Computed values

CdY [Pm-3m], on the lattice of ZnY
functional: r2SCAN meta-GGA
elastic constant C44: 67.67 GPa
Poisson's ratio (Hill average): 0.338